Computed values

compound	space group	method	remark	result
Al3Cu2Pt3Rh	Pmm2	TM	-	density of electronic states g(E) within roughly 0.2 eV on either side of the Fermi level 0.436 states/eV per atom
VRhAuZn	I-4m2	DFT (PBEsol)	-	net spin moment 0.28 μ_B/atom
VNbN	P4/nmm	DFT (PBEsol)	doubtful	c11 503.8 GPa
Zn3Pb4Se7	R3m	rMS-RPBEl	-	density of electronic states g(E) within roughly 0.4 eV on either side of the Fermi level 0.076 states/eV per atom